Simulation summary

At the DFT-r2SCAN level, MgCo2S4 (Fd-3m) (at a temperature of 600 K) shows a median MFP of heat-carrying phonons of 47 nm, a median velocity of the phonons responsible for heat conduction of 3.5 km s⁻¹ and a τ_median of heat-conducting phonons of 13 ps.

Measurements on ZrO2 (fluorite, Fm-3m) find a zone-centre LO phonon of 680 cm⁻¹. At the DFT-r2SCAN level, ZrO2 (P4_2/nmc) shows an ω_LO,max of 745 cm⁻¹.

According to r²SCAN+rVV10, AmI2 (P2_1/c) has an Am rms displacement from equilibrium along a, ⟨u_a²⟩^(1/2), at 298 K of 0.147 Å, an rms displacement u_rms of Am along [010] at T = 298 K of 0.122 Å, an Am c-axis RMS displacement at 298 K of 0.138 Å, an I rms displacement from equilibrium along a, ⟨u_a²⟩^(1/2), at 298 K of 0.150 Å, an rms displacement u_rms of I along [010] at T = 298 K of 0.139 Å and an I c-axis RMS displacement at 298 K of 0.147 Å.

At the r²SCAN with spin–orbit coupling level, holes in PdAu2F6 (P-1) (remark: The undoped crystal's own electrons and holes change the coefficient by 10 μV/K or more up to 10²⁰ per cm³ at 600 K and up to 10²¹ at 900 K, and the second set's often at heavier doping and lower temperature too. Those values, of which some even have their sign reversed, hang on the gap, and on giving electrons and holes the same relaxation time. r2SCAN usually makes a gap too narrow. HSE06 gives these bands a gap of 1.90 eV; The holes are so heavy that they may hop rather than move in bands, which the calculation assumes) shows a S (900 K, doping 1e+18 cm⁻³) of -320 μV/K, a S (900 K, doping 1e+19 cm⁻³) of -314 μV/K, a S (900 K, doping 1e+20 cm⁻³) of -199 μV/K and a S (900 K, doping 1e+21 cm⁻³) of 190 μV/K.

According to DFT-r2SCAN, SrRu2O6 (P-31m) (at a temperature of 600 K) has a median MFP of heat-carrying phonons of 9.3 nm, a median velocity of the phonons responsible for heat conduction of 2.6 km s⁻¹ and a τ_median of heat-conducting phonons of 3.9 ps.

At the DFT-r2SCAN level, BaPbSi2O6 (Cmcm) (remark: without LO-TO splitting) shows a highest-frequency Γ mode without LO–TO splitting of 1116 cm⁻¹.

According to DFT-r2SCAN, Ti2Ru3Sb2 (R3m) has a NLO coefficient d_powder of 64.3 pm/V, a largest second-harmonic generation d coefficient for all-parallel polarisations of 92.5 pm/V and a Miller's rule coefficient Δ of 0.005 pm/V.

According to r²SCAN with spin–orbit coupling, free holes in TlLuTe2 (R-3m) (remark: The undoped crystal's own electrons and holes change the coefficient by 10 μV/K or more up to 10¹⁸ per cm³ at 900 K, and the second set's often at heavier doping and lower temperature too. Those values hang on the gap, and on giving electrons and holes the same relaxation time. r2SCAN usually makes a gap too narrow. HSE06 gives these bands a gap of 0.79 eV) has a S (600 K, doping 1e+18 cm⁻³) of 372 μV/K, a S (600 K, doping 1e+19 cm⁻³) of 192 μV/K and a S (600 K, doping 1e+20 cm⁻³) of 66 μV/K.

At the r²SCAN and r²SCAN+rVV10 level, BiAs2S4 (P1) shows a clamped-ion dielectric permittivity ε(∞) of 9.54, a phonon contribution to the static permittivity of 16.9, a n of 3.09, an optical anisotropy Δn of 0.394, a R (below E_g) of 0.261 and an electronic polarizability α_e of 30.5 Å³ per formula unit.

According to r²SCAN with spin–orbit coupling, DyCuPb (P6_3mc) (remark: The undoped crystal's own electrons and holes change the coefficient by 10 μV/K or more up to 10²⁰ per cm³ at 300 K, up to 10²⁰ at 600 K and up to 10²¹ at 900 K, and the second set's often at heavier doping and lower temperature too. Those values, of which some even have their sign reversed, hang on the overlap, and on giving electrons and holes the same relaxation time. r2SCAN can close a real gap. In the DFT code and without spin-orbit coupling, HSE06 gives these bands no gap) has an undoped electrical conductivity over relaxation time at 300 K of 72 ×10¹⁸ per Ω m s, an undoped electrical conductivity over relaxation time at 600 K of 72 ×10¹⁸ per Ω m s and an undoped electrical conductivity over relaxation time at 900 K of 73 ×10¹⁸ per Ω m s.

At the HSE06 with spin–orbit coupling level, free holes in CdSnSbP (I2_12_12_1) shows a S (300 K, doping 1e+18 cm⁻³) of 331 μV/K, a S (300 K, doping 1e+19 cm⁻³) of 179 μV/K, a S (300 K, doping 1e+20 cm⁻³) of 86 μV/K and a S (300 K, doping 1e+21 cm⁻³) of 31 μV/K.

At the r²SCAN+U and HSE06 level, La2CuMnO6 (C2/m) shows a clamped-ion dielectric permittivity ε(∞) of 5.75, a phonon contribution to the static permittivity of 18.2, a n of 2.40, an optical anisotropy Δn of 0.088, a R (below E_g) of 0.169 and an electronic polarizability α_e of 17.3 Å³ per formula unit.

According to DFT-r2SCAN, Cu3PSe4 (Pmn2_1) (at a temperature of 300 K) has a phonon frequency at which cumulative κ_lat reaches 50% of the total of 30 cm⁻¹ and a phonon frequency at which cumulative κ_lat reaches 90% of the total of 63 cm⁻¹.

At the DFT-r2SCAN level, LaV3O9 (P2_1/m) shows a one-dimensional r.m.s. amplitude of vibration of lanthanum atoms at 298 K of 0.096 Å, a one-dimensional r.m.s. amplitude of vibration of vanadium atoms at 298 K of 0.083 Å and a one-dimensional r.m.s. amplitude of vibration of oxygen atoms at 298 K of 0.112 Å.

At the DFT-r2SCAN level, YSc(AsO4)2 (I-4m2) (at a temperature of 600 K) shows a 100 × F_cubic/F_harmonic at classical thermal displacements of 20, a percentage contribution of four-phonon processes to the scattering of heat-carrying phonons of 12 and a percentage of κ_lat carried by phonon coherences of 18.

According to DFT-r2SCAN, K2ReF6 (P-3m1) has an average second-order on-site IFC of K atoms of 32 N/m, an average second-order on-site IFC of Re atoms of 704 N/m and an average second-order on-site IFC of F atoms of 132 N/m.

At the HSE06 with spin–orbit coupling level, YP7 (P21/c) shows an intrinsic Seebeck coefficient at 600 K of -50 μV/K and an intrinsic Seebeck coefficient at 900 K of -113 μV/K.

At the DFT-r2SCAN level, Ba5(BO3)3F (Pnma) shows a c_V(298 K) of 0.374 J/g·K.

At the r²SCAN+rVV10 level, Ca5GeBr12 (C2/m) (at a temperature of 300 K) shows a κ-weighted median phonon group velocity for transport along the least conductive direction of 1.1 km s⁻¹ and a median phonon lifetime (heat-carrying modes, minimum-κ direction) of 20 ps.

According to r²SCAN+rVV10, Ba4Bi2O (I4/mmm) has a Δa/a_0 in percent at a ΔV/V_0 of 1% of 0.30 and a percentage lattice strain Δc/c at 1% volume dilatation of 0.39.

At the r²SCAN+rVV10 level, KErS2 (R-3m) (at a temperature of 600 K) shows a phonon frequency at which cumulative κ_lat reaches 50% of the total of 63 cm⁻¹ and a phonon frequency at which cumulative κ_lat reaches 90% of the total of 125 cm⁻¹.

According to r²SCAN with spin–orbit coupling, free holes in In2S3 (I4_1/amd) has a S (600 K, doping 1e+18 cm⁻³) of 681 μV/K, a S (600 K, doping 1e+19 cm⁻³) of 482 μV/K, a S (600 K, doping 1e+20 cm⁻³) of 284 μV/K and a S (600 K, doping 1e+21 cm⁻³) of 90 μV/K.

At the r²SCAN+U and HSE06 level, cubic spinel CdCr2O4 shows an ω_LO,max of 689 cm⁻¹.

According to r²SCAN and r²SCAN+rVV10, SrSe3 (P-42_1m) has a largest component of the Pockels tensor of 1.69 pm/V, a largest EO figure of merit n³r of 38.6 pm/V and a maximum n³r/ε with ε along the applied field of 2.67 pm/V.